Simulation summary

- LiAlO2 (Pnma), compare: structure: DFT (LDA) band gap calculated within the local density approximation 6.61 eV